Simulation summary

According to PBEsol, Au3Ge2(010) (P-1) (t_film = 5.3 Å) has an average DOS within approximately ±0.2 eV of the Fermi level of 0.404 states/eV per atom.
At the r²SCAN level, a neutral missing Pt atom (v_Pt) in ScHfPtPd (F-43m) (32 atoms/cell) shows an average DOS within approximately ±0.4 eV of the Fermi level of 0.789 states/eV per atom.
According to HISS, a neutral missing In atom (v_In) (site 1 of 7) in In7GaTe3Se5 (P3m1) (48 atoms/cell) has a calculated widest band gap in the vicinity of the Fermi level of 0.214 eV, a calculated energy separation between the highest filled and lowest empty states of 0.000 eV and a maximum local spin moment of 0.124 Bohr magnetons.
According to vdW-DF2, Cd2In2O5(11-20) (R3m) (t_film = 5.3 Å) (remark: doubtful: it includes the strain energy of another functional's geometry) has a surface formation energy of 0.86 J/m².
According to r2SCAN+SOC, the (101) surface of CaV2Ga4 (I4/mmm) (12.1 Å film) (remark: doubtful: it includes the strain energy of another functional's geometry) has a surface formation energy of 1.51 J/m².
At the r²SCAN level, the (11-20) surface of Hf2AlC MAX phase (P63/mmc) (8.1 Å film) shows an average DOS within approximately ±0.2 eV of the Fermi level of 0.633 states/eV per atom.
According to r²SCAN, the (100) surface of SrCuZnGe2 (P4/nmm) (8.6 Å film) has a surface formation energy of 0.86 J/m².
According to r²SCAN, zircon-type TmVO4 has a maximum local spin moment of 1.912 Bohr magnetons.
At the HSE12s level, Au at the Cu position (Au_Cu) in Pt2CuAl (P4/mmm) (sublattice concentration 1/8) shows an average DOS within approximately ±0.4 eV of the Fermi level of 0.179 states/eV per atom.
According to optPBE-vdW, a (100) film of Pd2Au2Bi (thickness t ≈ 14 Å (ordered-cell indices)) has a calculated band gap of 0.00 eV.
At the PBEsol+DMFT level, Mn2FeC6N6 (P-31m) shows a largest paramagnetic-state d-shell local moment at long times of 4.717 Bohr magnetons and an instantaneous d-shell moment (maximum over sites) of 4.748 Bohr magnetons.
According to optB86b-vdW, a neutral Sb-on-As antisite (Sb_As) (site 2 of 3) in Al6As5Sb (R3) (48-atom supercell, elemental reference states) (remark: doubtful: it includes the strain energy of another functional's geometry) has an E_f of 0.84 eV.